compound, space group, method, bulk elastic modulus [GPa]
MgZr2MoN4, I-4m2, DFT (PBEsol), 261